Computed values

* Si on Hf's site near the interface of Hf0.5Zr0.5O2/SiO2 on Si(001), 0.8 Å into the amorphous SiO2 from interface 2, the first interface of SiO2 with Hf0.5Zr0.5O2, at a site bonded to 5 O: HSE06 hybrid DFT (remark: one site in one model; a metastable level; this method missed its lab check) (-1/-2) charge transition level above the Si VBM 0.81 eV, depth of the (-1/-2) transition level below the Si conduction band edge 0.32 eV, thermodynamic charge-state transition energy (-1/-2) measured from the valence band top of amorphous SiO2 4.34 eV, CTL (-1/-2) depth below the a-SiO2 CBM 3.13 eV, thermodynamic charge-state transition energy (-1/-2) measured from the valence band top of amorphous Hf0.5Zr0.5O2 3.91 eV, CTL (-1/-2) depth below the a-Hf0.5Zr0.5O2 CBM 1.40 eV
* baddeleyite-type hafnium(IV) oxide, Ba–vacancy complex (Ba_Hf–V_O), charge state -2, at the O site coordinated by 3 Hf at 2.04–2.14 Å: r2SCAN meta-GGA (remark: such values missed their lab check) initial-state O 1s BE shift vs. pristine bulk (one atom, 2.5 Å from defect center) -0.97 eV, initial-state ΔEB(O 1s), defective minus perfect crystal, for a single atom 2.7 Å from the defect centre (lower signed value of 2 site types there) -1.08 eV, initial-state O 1s core-level shift (CLS, binding-energy scale) from pristine bulk for one atom in the shell 2.7 Å from the defect center, higher in value of the shell's 2 site classes -0.12 eV, initial-state ΔEB(O 1s), defective minus perfect crystal, for a single atom 2.8 Å from the defect centre (lower signed value of 2 site types there) -0.80 eV, initial-state O 1s core-level shift (CLS, binding-energy scale) from pristine bulk for one atom in the shell 2.8 Å from the defect center, higher in value of the shell's 2 site classes -0.70 eV, initial-state O 1s BE shift vs. pristine bulk (one atom, 2.9 Å from defect center) -0.22 eV
* bare La2O3(0001) in its hexagonal polymorph, ordered monolayer of the alcohol C4H10O (R-OH → RO* + H*, R = butyl, H* on a surface anion), 2-molecule cell, 3.74 molecules/nm²: rev-vdW-DF2 (remark: this kind of calculation missed its lab check; such tilts were far too large; includes a rearrangement of the surface) mean tilt angle θ of the tails relative to the surface normal 45 deg
* amorphous Ga2O3, Ga atom (neighbours O at 1.80, 1.84, 1.85 and 1.94 Å; nearest metal Ga at 2.96 Å; 2.4 Å from the defect) at interstitial H (charge +1; as a hydroxyl; nearest metals Ga at 2.3 Å, Ga at 2.4 Å, Ga at 2.4 Å, Ga at 2.5 Å and Ga at 2.9 Å): HSE06 ΔSCF on r2SCAN geometries (remark: not checked against measurements; a learned potential made the glass; without the cell's charged background, about 0.2 eV higher per unit of positive charge) Ga 2p chemical shift in binding energy, referenced to the average of all Ga sites in the defect-free film 0.02 eV
* GaN(10-10), with one NH2 on each top Ga and one H on each top N, band of the antisymmetric N-H stretch of weakly hydrogen-bonded NH2 bonded to Ga (2 modes per cell) at the reacting site before the step N-H* + SiMe3(NMe2) → N-SiMe3* + HNMe2, 1.0 nm² cell: DFT (PBEsol) (remark: not checked against measurements) IR intensity per cell with the field normal to the surface 0.4 km/mol
* hafnium zirconate (HfZrO4) [Pc, no. 7], Al–Si complex (Al_Zr–Si_Hf), polar orthorhombic phase, Hf and Zr in alternate (001) planes, charge 0, spin 1/2, about C1 symmetry, nucleus: Si with 6 O at 1.74 to 1.86 Å, part of the defect, 1.79 Å from the atom with the most spin: HSE06 hybrid DFT (remark: a lower, rearranged state exists; the isotropic part lacks core polarization) ²⁹Si isotropic hf coupling (Axx + Ayy + Azz)/3 31.3 MHz, anisotropic ²⁹Si hyperfine constant b (A∥ = a + 2b) -0.58 MHz
* a-In-Ga-O (cation ratio In:Ga = 3:1), O atom (bonded to 3 In and 1 Ga; 2.44 Å from the defect) at interstitial H (charge -1; as H on metal; nearest metals In at 1.9 Å, In at 1.9 Å, In at 2.4 Å, In at 3.1 Å and In at 3.2 Å): r2SCAN meta-GGA (remark: such values missed their lab check; a learned potential made the glass; usually not the lowest form at this charge) ¹⁷O quadrupolar coupling constant C_Q -3.67 MHz, EFG tensor asymmetry 0.31
* (CH3)2NNH2(ads) → CH3N(CH2)NH2(ads) + H(ads) on Ru(0001) at a C2H5 precoverage of 4.9 nm⁻², slab cell with a surface area of 1.02 nm²: harmonic transition-state theory on r2SCAN+rVV10//rev-vdW-DF2 (remark: the same calculation in rev-vdW-DF2 missed its lab check on clean surfaces' barriers; the layer has a lower arrangement that the search missed; the search may have missed a lower arrangement of the layer; any barrier to entering the layer is left out; may be too fast, as any rise to the separated fragments isn't counted) common logarithm of the reaction probability per surface collision from the gas phase at 300 °C, layer blocking not included -2.0
* decomposition of *HCOOH to *HCO and *OH on CH2CHCH2-modified Ir(111) (CH2CHCH2 coverage 2.9 nm⁻²), slab cell with a surface area of 1.03 nm²: r2SCAN+rVV10//rev-vdW-DF2 (remark: not checked against measurements) energy of reaction with all species adsorbed separately -0.19 eV
* gaseous Re(OOH)F5: ωB97X-D3(BJ) μ 3.94 D
* trimolybdenum silicide (Mo3Si) [Pm-3n, no. 223], B diffusing interstitially, B2H6 and H2 partial pressures of 1 bar each, dilute-solution approximation, compound formation neglected: r2SCAN + harmonic transition-state theory (remark: not checked against measurements) log₁₀[Φ/(atoms m⁻¹ s⁻¹)] at 100 °C -22.5, log₁₀[Φ/(atoms m⁻¹ s⁻¹)] at 400 °C 0.0, log₁₀[Φ/(atoms m⁻¹ s⁻¹)] at 800 °C 10.5
* H-terminated Ge(111) (one H per surface Ge atom), etch step (*Ge)GeH2F → *GeH + GeHF(g) (GeHF leaving), A_cell = 1.25 nm²: r2SCAN+rVV10 (remark: its k-points omit Γ, so the gap may be too wide) E_LUMO − E_vac of the slab (after the step, any gaseous product desorbed) -3.20 eV
* amorphous mixed oxide of indium, gallium and zinc in the atomic proportions 2:1:3, In atom (bonded to 5 O at 2.06 to 2.24 Å), pristine structure from quench run 4: r2SCAN meta-GGA (remark: such values missed their lab check, which had only other elements; a learned potential made the glass) C_Q (e²qQ/h) of ¹¹⁵In -272 MHz, EFG tensor asymmetry 0.26
* gaseous ZrCl4(OMe2), name: tetrachloro(dimethyl ether)zirconium: G0W0@ωB97X-D3(BJ)//ωB97X-D3(BJ) (remark: not checked against measurements) binding energy of occupied level 7, counted from the highest, with levels of like energy grouped 12.5 eV, binding energy of occupied level 8, counted from the highest, with levels of like energy grouped 12.6 eV, binding energy of occupied level 9, counted from the highest, with levels of like energy grouped 13.0 eV, binding energy of occupied level 10, counted from the highest, with levels of like energy grouped 13.3 eV, binding energy of occupied level 11, counted from the highest, with levels of like energy grouped 14.3 eV, binding energy of occupied level 12, counted from the highest, with levels of like energy grouped 14.9 eV
* ML HfSe2/ML Al2Se3 vdW heterostructure (Al2Se3 in the polar α-In2Se3 phase), 1×1 on 1×1 supercell, polar layer strained to match, polarization pointing away from HfSe2, which sits on the sixfold-coordinated side: r2SCAN+rVV10 (remark: not checked against measurements) interlayer binding energy Eb 16.72 meV Å⁻², d_int (distance between the layers' facing atomic planes) 3.210 Å, electric potential of the vacuum above relative to the vacuum below -1.985 V, sheet density of electrons donated to HfSe2 by the polar layer 0.78 ×10¹² cm⁻²
* ruthenium monoaluminide (RuAl) [Pm-3m, no. 221], vacancy-assisted Mo migration, starting pair Mo_Ru–V_Ru, lowest pair with Mo at Al's site, elemental or spontaneous-vacancy rich limits, no competing compounds: RPBE on r2SCAN geometries (remark: the same calculation in r2SCAN missed its lab check; an upper bound; diffusion in real samples may be far faster) activation energy for diffusion including vacancy formation in the ruthenium-rich limit 3.65 eV, activation energy for diffusion including vacancy formation in the aluminum-rich limit 2.38 eV
* solid La2(C4H14NSi2)6 (C4H14NSi2 has SMILES C[SiH](C)[N-][SiH](C)C), molecular crystal, space group P-1, 2 formula units per primitive cell: rev-vdW-DF2 lowest zone-center optical phonon frequency 13 cm^-1
* substrate-free ZrO2 film 6 cation layers thick, cut parallel to the (-111) plane of the monoclinic P21/c crystal, bare slab, 1 Be_Zr + 1 V_O per 44 Å² cell, Be in the 2nd cation layer: one-shot HSE06 on r2SCAN+rVV10 orbitals and geometries (remark: not checked against measurements; includes a lasting rearrangement of the host; includes a move of the O vacancy to the surface; the k-mesh can miss a band edge) ionization energy of the surface near the dopants 7.32 eV, ionisation energy of the far face 7.58 eV, electron affinity χ on the dopant side 2.20 eV, far-side electron affinity 2.46 eV, computed E_gap (counting any surface states) 5.12 eV
* •N=Si2 center near the Si3N4 interface with polar GaN surfaces, 3.3 Å into the amorphous Si3N4 from interface 2, the N face, (000-1), of GaN against Si3N4, total charge 0, reaction: N• + H2 → N-H + H: r2SCAN meta-GGA (remark: one path at one site in one model; not checked against measurements) asymptotic reaction energy (separated reactants to separated products) 0.41 eV
* zinc-blende GaP [F-43m], Te on P's site next to a vacancy of Ga, charge -1, spin 1/2, about Cs symmetry, nucleus: Ga with 4 P at 2.33 to 2.39 Å, 5.88 Å from the atom with the most spin, mean of 2 alike: PBEsol on HSE06 geometries spin density integrated over the atom's Voronoi cell 0.011 electrons
* transition state of N penetration into the stepped Rh(211) surface, 5.6 N/nm² (4/cell), weakest-bound adatom, surface ↔ subsurface (≤ 2.15 Å deep), most stable site of each, rest on the surface: rev-vdW-DF2 greatest distance moved by a host atom under the combined influence of the cell's N atoms 0.53 Å, energy cost of the host-lattice distortion caused by all N atoms in the cell together 1.89 eV
* MgZnO2 (space group 26, Pmc2₁) with an Ge concentration of 6.6×10²⁰ cm⁻³ on Mg sites (3.12% of them), ordered alloy, neutral dopants in a periodic supercell, undoped r2SCAN lattice parameters, without SOC: r2SCAN meta-GGA (remark: not checked against measurements; other states lie between the host-like edges) computed doped-supercell band gap (filled to empty bands, sampled k-points) 1.438 eV
* AlN(10-10) (clean surface), N atom (in C2H6N; bonded to 2 C, and to Al of the surface) of reacted ZrCp(NMe2)3 (split into C9H17N2Zr (on Al and N) and C2H6N (on Al)), surface coverage 0.59 nm⁻²: PBEsol ΔSCF on r2SCAN+rVV10 geometries (remark: its lab check passed, but had no case like this; other products may be lower) N 1s core ionization energy (relative to the vacuum level of the surface with no adsorbate, calibrated using one experimental peak) 402.53 eV, ΔBE(N 1s) vs. the substrate peak 1.17 eV
* alpha-quartz silicon(IV) oxide [P3221, no. 154], Mg–Na complex (Mg_Si–Na_i), charge 0, spin 1/2, about C1 symmetry, nucleus: Na with 6 O at 2.19 to 2.46 Å, part of the defect, 2.46 Å from the atom with the most spin: PBEsol on HSE06 geometries sodium-23 electric quadrupole coupling constant eQV_zz/h -5.27 MHz, spin density integrated over the atom's Voronoi cell -0.003 electrons